Calculated properties

Within PET-OMat-S (machine-learned potential), Pb incorporated on the Al sublattice in Al<sub>2</sub>Si<sub>2</sub>Sr in P-3m1 (1 of 12 replaced) is found to have a substitution energy of 1.32 eV.
As incorporated on the Se sublattice in Mg<sub>2</sub>SSe in P-4m2 (1 of 8 replaced) was studied in BLYP+D3(BJ) (remark: doubtful: it includes the strain energy of another functional's geometry), where its substitution energy equals 3.20 eV.
Within PBE+D3, Si incorporated on the Ga sublattice in AlAsGaSb in P3m1 (1 of 9 replaced) (remark: doubtful: it includes the strain energy of another functional's geometry) is found to have a substitution energy of 1.19 eV.
Within PBE, Al incorporated on the Si sublattice in Cu<sub>4</sub>Si<sub>2</sub>Zr<sub>3</sub> in P31m (1 of 6 replaced) is found to have a substitution energy of 1.10 eV.
Within r2SCAN, B substituting for C (next to 6 Nb) in HfNbAlC in P-3m1 (1 in 8) (remark: doubtful: it includes the strain energy of another functional's geometry) is found to have a substitution energy of 0.27 eV.
Within rVV10, Fe incorporated on the W sublattice in Mo<sub>3</sub>Se<sub>2</sub>Te<sub>6</sub>W in P3m1 (1 of 4 replaced) (remark: doubtful) is found to have a substitution energy of 1.19 eV.
As incorporated on the S sublattice in In<sub>2</sub>SSe in R3m (1 of 7 replaced) was studied in LDA (remark: doubtful: it includes the strain energy of another functional's geometry), where its substitution energy equals 1.53 eV.
Within PET-OMAD-S+D3(BJ) (machine-learned potential), Bi substituting for Se in Ga4Te3Se in P3m1 (1 in 4) is found to have a substitution energy of 1.38 eV.
Within PET-OMat-S (machine-learned potential), In incorporated on the Bi sublattice in Au<sub>4</sub>BiPb in I-4m2 (1-in-4 doping, with -0.8% equibiaxial strain parallel to (001)) is found to have a substitution energy of -0.08 eV.
Te incorporated on the Se sublattice in zinc blende BeSe in F-43m (1 of 27 replaced) was studied in PBEsol, where its substitution energy equals 1.18 eV.
Ge incorporated on the Bi sublattice in BiGaIn<sub>2</sub>P<sub>2</sub> in P3m1 (1 of 4 replaced) was studied in PET-OMat-S (machine-learned potential), where its substitution energy equals -0.06 eV.
Al substituting for Ge in a sheet of GeTiO3 (1 in 6) was studied in LDA (remark: doubtful: it includes the strain energy of another functional's geometry), where its substitution energy equals -2.21 eV.
Within PBE, Pb substituting for Al in TaAlB4 in Pmmm (1 in 4) is found to have a substitution energy of 5.59 eV.
Within LDA, Te incorporated on the P sublattice in Al<sub>2</sub>AsP in P-4m2 (1 of 8 replaced) (remark: doubtful: it includes the strain energy of another functional's geometry) is found to have a substitution energy of 1.34 eV.
H substituting for O (site 3 of 6) in Ta3NbO10 in Amm2 (1 in 20) was studied in SevenNet-0 (machine-learned potential), where its substitution energy equals 4.05 eV.
Within PET-OMat-S (machine-learned potential), Zn at a substitutional site in face-centered cubic Ru (1 of 27 replaced) is found to have a substitution energy of 0.13 eV.
Cl incorporated on the Se sublattice in MoSSe in P-6m2 (1 of 8 replaced) was studied in rVV10, where its substitution energy equals 0.32 eV.
Al incorporated on the Cd sublattice (site 1 of 5) in Cd<sub>5</sub>HgS<sub>6</sub> in Pm (1 of 10 replaced) was studied in PET-MAD-S 1.6+D3(BJ) (machine-learned potential), where its substitution energy equals -0.77 eV.
Si incorporated on the B sublattice (next to 5 B and 1 P) in B<sub>6</sub>P in R-3m (1 of 24 replaced) was studied in PBE, where its substitution energy equals 3.73 eV.
Zn substituting for Ag (site 2 of 2) in epsilon-Ag3Sn in Pmmn (1 in 24) was studied in r2SCAN (remark: doubtful: it includes the strain energy of another functional's geometry), where its substitution energy equals 0.25 eV.
Br substituting for S in 2H-MoS2 in P63/mmc (under +0.75% of biaxial strain in the (0001) plane, 1 in 16) was studied in r2SCAN+D3(BJ)-ATM+SOC, where its substitution energy equals 1.59 eV.
Within SevenNet-0 (machine-learned potential), Nb substituting for Hf (6-fold site) in Hf2Zr2N3 in R3m (1 in 8) is found to have a substitution energy of 1.58 eV.
Co substituting for Ni (14-fold site) in Mg3Ni20B6 in Fm-3m (1 in 20) was studied in PBEsol, where its substitution energy equals 0.40 eV.
Within PET-OMAD-S (machine-learned potential), B substituting for C in TiZrCN in R3m (1 in 7) is found to have a substitution energy of 1.10 eV.
Au incorporated on the Cu sublattice in AlCu in P6<sub>3</sub>/mmc (1 of 18 replaced) was studied in PBE (remark: doubtful: it includes the strain energy of another functional's geometry), where its substitution energy equals -0.22 eV.
As incorporated on the S sublattice (next to 3 Mo) in MoS<sub>2</sub>Se<sub>2</sub>Ti in P3m1 (1 of 8 replaced) was studied in PET-MAD-S 1.6 (machine-learned potential) (remark: doubtful: it includes the strain energy of another functional's geometry), where its substitution energy equals 1.46 eV.
Bi incorporated on the Si sublattice in HfNi<sub>2</sub>Si<sub>2</sub> in I4/mmm (1 of 10 replaced) was studied in SevenNet-0 (machine-learned potential), where its substitution energy equals 3.10 eV.
Within PET-MAD-S 1.6 (machine-learned potential), vanadium incorporated on the W sublattice in C11b Si<sub>2</sub>W (1 of 9 replaced) is found to have a substitution energy of -0.37 eV.
Within PBE+D3(BJ), Fe incorporated on the Mo sublattice in MoS<sub>4</sub>V in P-6m2 (1 of 4 replaced) is found to have a substitution energy of 2.69 eV.
Sn incorporated on the Ga sublattice (site 1 of 2) in AlGa<sub>2</sub>P<sub>3</sub> in P3m1 (1 of 8 replaced) was studied in PBEsol, where its substitution energy equals 1.67 eV.
Within MACE-MPA-0 (machine-learned potential), W incorporated on the Ta sublattice in Mo<sub>4</sub>ScTa in F-43m (1 of 4 replaced) is found to have a substitution energy of 1.01 eV.
Sn incorporated on the Sb sublattice in Al<sub>4</sub>As<sub>3</sub>Sb in P-43m (1 of 4 replaced) was studied in r2SCAN (remark: doubtful), where its substitution energy equals 1.76 eV.